First-principles data

the Σ11 (113)[1-10] symmetric tilt grain boundary in bcc Ta by RPBE (remark: not checked against measurements) → work of separation (W_sep) 3.84 J/m²
HfO2 (polar orthorhombic Pca2₁) doped with Y on 12.5% of the cation sublattice and charge-balanced by vacancies on 3.12% of O sites, stress-free, Hf28Y4O62 SQS supercell, one configuration by r²SCAN+rVV10 → mean Born charge of yttrium 3.94 e, mean Born charge of hafnium 5.13 e, mean Born charge of oxygen -2.57 e
InGaZnO4 (amorphous), O atom (neighbours Zn at 1.92 Å (which has 4 O), Zn at 2.03 Å (4 O), In at 2.17 Å (6 O), In at 2.23 Å (6 O); 2.58 Å from the defect) at an O vacancy holding one H (charge +1; as H on metal; the missing O was bonded to 1 Ga and 2 Zn; nearest metals Ga at 1.7 Å, Zn at 2.2 Å, Zn at 2.3 Å, Ga at 3.2 Å and Ga at 3.4 Å) by HSE06 on r²SCAN geometries (remark: such values missed their lab check; a learned potential made the glass) → ¹⁷O C_Q 2.23 MHz, asymmetry parameter η of the electric field gradient tensor 0.25
amorphous phase of Zn2SiO4, reaction Si-O + H2O → Si-OH + H-O of one molecule with one Si-O bond, for one 1.6 Å Si–O bond chosen for a low-energy transition state, attacked Si bonded to 4 O, leaving O bonded to 1 Si and 1 Zn with a bond angle of 109° by PBE0-D3(BJ) on r²SCAN+rVV10 geometries (remark: barely checked against measurements; a learned potential made the glass; other bonds change too; probably about 0.2 eV too low, to judge by coupled cluster on molecules; the search is unsure in glasses with a metal; the highest of 2 saddles; includes the molecule's move from another atom, where it may react more easily) → reaction barrier measured from the molecule's most stable state beside the bond 0.83 eV
asymmetric 33.6° grain boundary (-2 -13 5)/(-3 -3 2) (Σ33) in CsCl-type RhAl by LAK + Landauer transport (remark: the same calculation in r2SCAN missed its lab check on pure metals' clean boundaries; a form of nearly equal energy has another resistance) → area-specific resistance 3.96 fΩ m², electron reflection coefficient R (mean), (-2 -13 5) side incidence 63.0 %, electron reflection coefficient R (mean), (-3 -3 2) side incidence 61.7 %, Landauer G/A 0.1574 ×10¹⁵ S/m²
one Cr adatom on free-standing monolayer 1H-MoS2 with a 21.8° pentagon-heptagon tilt boundary containing S-S bonds, adsorbed state, relaxed by r²SCAN+rVV10 → net Bader charge of Cr 1.05 e, Hirshfeld-partitioned spin magnetization on Cr 3.05 Bohr magnetons, spin moment of the whole cell (N↑ − N↓) 2 Bohr magnetons, shortest Cr-S distance 2.21 Å, shortest Cr-Mo distance 2.77 Å
an extra F atom in amorphous Ti42Si8N50, in one cell, at the most stable site, with nearby atoms Ti 2.03, Ti 2.10, Ti 2.36 Å away, without zero-point energy by PBEsol on rescaled r²SCAN geometries (remark: not checked against measurements; a most stable site has a host atom moved to another place, and a lower one may have been missed; a learned potential made the glass) → solution energy per atom at the most stable site relative to F2 gas -4.64 eV
Ru [No. 194], suspended (0001)-oriented film, 1.71 nm in thickness,, 8 layers of atoms, upper face decorated with ordered hydrogen adatoms (7.9 nm⁻²), J ∥ [11-20], T = 300 K by DFT-r2SCAN (remark: not checked against measurements) → ballistic-limit G/W 30.3 G₀/nm, ballistic Landauer conductance per cross-sectional area G/A 1.38 ×10¹⁵ S/m², per-area ballistic conductance ratio (G/A)/(G/A)_bulk 0.945, conductivity relative to bulk at the same constant relaxation time 0.746, G_bal/G_bal,clean along the same crystal direction 0.911
monoclinic (P21/c) Hf0.5Zr0.5O2 with Al on 3.12% of cation sites and F on 1.56% of anion sites, stress-free, Zr16Hf15AlO63F SQS supercell, one configuration by DFT-r2SCAN (remark: not checked against measurements) → energy relative to the polar o-phase (Pca2_1) -53.3 meV per formula unit
Re2Al [No. 139] by PBEsol + defect scattering theory (remark: not checked against measurements) → dilute-limit residual resistivity increase per at.% of excess Re, off-stoichiometry accommodated by Re antisites on the Al sublattice 21.0 μΩ cm, dilute-limit residual resistivity increase per at.% of excess Al, off-stoichiometry accommodated by Al antisites on the Re sublattice 35.2 μΩ cm
HfO2/SiO2 gate stack on Si0.75Ge0.25(001) biaxially strained to Si, Si atom (bonded to 2 Ge at 2.40 Å and 1 Si at 2.40 Å; 0.0 Å from the defect's centre; 0.3 Å into the Si0.75Ge0.25 from the Si0.75Ge0.25/SiO2 interface at the channel's lower face) at a Si dangling bond (backed by two Ge and one Si) (charge -1; 0.3 Å into the Si0.75Ge0.25 from the Si0.75Ge0.25/SiO2 interface at the channel's lower face) in a stack by HSE06 ΔSCF (remark: atoms' shifts narrowly missed their lab check; one small model of the interface; the alloy is an ordered stand-in; the frozen core made Si's shifts 12% too large in test molecules) → change in the same atom's Si 2p binding energy on introducing the defect -1.36 eV
diamond cubic Si [No. 227], Se_Si–O_i center, spin magnetic moments of 1 and 0 μB in charge states +1 and 0, respectively by DFT-r2SCAN (remark: such values missed their lab check) → luminescence band width at 0 K for capture of an electron by the defect with charge +1 0.05 eV, spectral width of the emission at T = 0 K (h⁺ capture, initial q = 0) 0.05 eV
C11b MoSi2 with Mo substituted on Si sites at the (103)[010] symmetric tilt grain boundary, one antisite atom per 0.99 nm² by DFT-r2SCAN (remark: not checked against measurements) → E_seg,min (from a substitutional site in bulk MoSi2, negative if bound) -1.64 eV
HNEtMe adsorbed on bare Mo(110), molecular adsorption, coverage 0.89 nm⁻² by r²SCAN+rVV10 (remark: this method missed its lab check) → E_ads (negative for stable adsorption) -1.46 eV
gas-phase dissociative electron attachment e⁻ + Ti(SiH3)(OMe)3 → Ti(SiH3)(OMe)2⁻ + OCH3 by PBE0-D3(BJ)//ωB97X-D3(BJ) (remark: not checked against measurements) → thermochemical reaction threshold ΔE(0 K) 3.28 eV
SiH3Cl adsorbed on Si-terminated PtSi(011) (axes b < a < c) by r²SCAN+rVV10//rev-vdW-DF2 (remark: the same calculation in rev-vdW-DF2 missed its lab check on binding energies) → free energy of adsorption with harmonic vibrational contributions at 200 °C and 10 Pa 0.73 eV, free energy of adsorption with harmonic vibrational contributions at 300 °C and 10 Pa 0.94 eV, free energy of adsorption with harmonic vibrational contributions at 400 °C and 10 Pa 1.14 eV
reaction IrFCl3(g) + e⁻ → IrCl3⁻(g) + F(g) by PBE0-D3(BJ)//ωB97X-D3(BJ) (remark: not checked against measurements; a ground state's spin is unsure) → thermochemical reaction threshold ΔE(0 K) -0.11 eV
Zn-site-doped ZnO (P63mc, [La]/([La]+[Zn]) = 2.78%, N_La = 1.2×10²¹ cm⁻³), periodically repeated neutral dopants, lattice constants fixed at the undoped r2SCAN values, no SOC by LAK on r²SCAN geometries (remark: the same calculation in HSE06 missed its lab check) → theoretical change in Eg on adding as many electrons to the undoped host in jellium -0.009 eV, blue shift of the absorption edge of the undoped host at the same electron concentration in jellium 1.313 eV, optical effective mass m*_opt of the dopant-free host with as many extra electrons and a uniform neutralizing background 0.469 mₑ, unscreened plasma energy Ep of the undoped host with an equal conduction-electron density on a uniform positive background 1.86 eV
single Mn adatom on suspended graphene containing a divacancy with its 4 edge atoms alternately replaced by N and O, adsorbed state, relaxed by r²SCAN+rVV10 → net Bader charge of Mn 1.40 e, shortest Mn-N distance 1.98 Å, shortest Mn-O distance 2.08 Å
ceria (CeO2) [No. 225], Li_i, Δμi = 0 for all elements, relative to the elemental phases by r²SCAN with HSE06 band edges (remark: a lower state may be missing; not checked against measurements) → formation energy ΔEf with the Fermi level at the center of the bandgap -1.33 eV, preferred defect charge q with the electron chemical potential at mid-gap 1 e
rearranged form of bare β-Ga2O3(010), after replacing 2.9 O per nm² by S, reaction O(surface) + H2S(g) → S(surface) + H2O(g), 1.37 nm² slab cell by HSE06//r²SCAN+rVV10 (remark: not checked against measurements) → coverage-averaged reaction energy, 0 → this coverage -1.28 eV, average ΔE of reaction over the coverage range from 0.7 per nm² to the present coverage -1.25 eV
the Rh vacancy on Si-terminated MnP-type RhSi(011), ideal cut, lowest-energy termination by DFT-r2SCAN (remark: not checked against measurements; a lower path may exist) → hTST prefactor for jumps in the [100] direction 910 THz, magnitude of the imaginary phonon frequency at the diffusion saddle point, along [100] 1.7 THz
oxygen atom at a regular site near the amorphous SiO2/amorphous InGaZnO4 interface, structural model 2, 0.4 Å into the amorphous SiO2 from interface 1, total charge +1, reaction: O-H → H on another O, sought towards the channel's middle by HISS (remark: one path at one site in one model; not checked against measurements) → activation energy of the forward reaction 0.27 eV, barrier height for the reverse reaction 0.28 eV, energy of reaction (final minus initial state) -0.01 eV
zinc-blende BAs, Al_B, electrically neutral, 1x10^20 defects/cc by HSE06 (partly with r²SCAN force constants) + T-matrix and Boltzmann transport (remark: the same calculation in r2SCAN missed its lab check) → phonon thermal conductivity at room temperature with the defect's mass mismatch but unchanged force constants 968 W/m·K, phonon thermal conductivity at room temperature with defect-induced force-constant changes but no mass difference 210 W/m·K
fluorinated α-Al2O3(1-102), with 8.2 terminal F and 8.2 bridging F per nm², surface F atom (bonded to Al; level with the surface's top heavy atom; one of 10 alike) by HSE06 ΔSCF on r²SCAN+rVV10 geometries (remark: its lab check passed, but had no case like this; the surface is metastable, as it has a lower form) → F 1s core ionization energy (vacuum-level reference, calibrated using one measured peak) 692.79 eV
wurtzite GaN with Zn on 16.7% of the cation sites and Nb on 8.33% of the cation sites, stress-free, one quasi-random Ga36Zn8Nb4N48 cell by DFT-PBEsol (remark: not checked against measurements) → longitudinal acoustic velocity along c (open circuit) 7.38 km s⁻¹
appearance of Lu⁺ from gas-phase LuCl under electron impact (co-products: Cl + 2 e⁻) by r²SCAN-D4//ωB97X-D3(BJ) (remark: not checked against measurements) → thermochemical reaction threshold ΔE(0 K) 11.37 eV
gaseous Si(OH)2(OEt)2, name: diethoxydihydroxysilane by ωB97M-V//ωB97X-D3(BJ) (remark: not checked against measurements) → ionisation energy (vertical) 10.41 eV, adiabatic ionisation potential (AIP) 9.51 eV
SiO2/4H-SiC stack with (0001) and (000-1) interfaces, Si atom (bonded to 4 C at 1.78 to 1.89 Å; 2.6 Å from the defect's centre; 3.6 Å into the 4H-SiC from the interface at the C face (000-1) of 4H-SiC) at interstitial C (charge 0; spin moment 2 μB; 6.1 Å into the 4H-SiC from the interface at the C face (000-1) of 4H-SiC) in a stack by PBEsol ΔSCF on HSE06 geometries (remark: atoms' shifts narrowly missed their lab check; one small model of the interface; the frozen core made Si's shifts 12% too large in test molecules) → ΔE_init(Si 2p) relative to the mean binding energy inside defect-free 4H-SiC -0.33 eV, screening term in ΔEB(Si 2p), with the mean line inside the defect-free 4H-SiC taken as zero -0.02 eV
interstitial Cl in amorphous Ga-Zn oxide (Ga:Zn = 2:1), at a site where it rests at charge -1 as a chloride ion, with Cl bonded to Zn at 2.32 Å, Zn at 2.73 Å, Fermi level at the conduction band minimum, against ½Cl2 by DFT-HSE06 (remark: a learned potential made the glass; not checked against measurements; one site in one model) → formation energy in charge state -1 -1.50 eV
amorphous indium zinc oxide with an atomic In:Zn ratio of 1:1, 36 Zn atoms, melt-quench model no. 1, without defects by r²SCAN with semicore states (remark: such values missed their lab check; a learned potential made the glass) → average absolute nuclear quadrupole coupling constant C_Q of ⁶⁷Zn across all sites 23.0 MHz, ⟨abs(C_Q)⟩ of ⁶⁷Zn over the 33 sites with 4 Zn–O bonds each 23.0 MHz, ⟨abs(C_Q)⟩ of ⁶⁷Zn over the 3 sites with 5 Zn–O bonds each 23.4 MHz
gaseous SiH3OH, 10 Pa in 100 Pa of N2 by unimolecular rate theory on CCSD(T)//PBE0-D3(BJ) (remark: the same calculation in ωB97M-V missed its lab check on main-group rates) → log₁₀ of the overall single-step unimolecular decomposition rate (s⁻¹) at 100 °C -24.9, log₁₀ of the overall single-step unimolecular decomposition rate (s⁻¹) at 200 °C -16.8, log₁₀ of the overall single-step unimolecular decomposition rate (s⁻¹) at 300 °C -11.5, log₁₀ of the overall single-step unimolecular decomposition rate (s⁻¹) at 400 °C -7.8, T_dec (total one-step unimolecular decomposition rate = 0.01 s⁻¹) 660 °C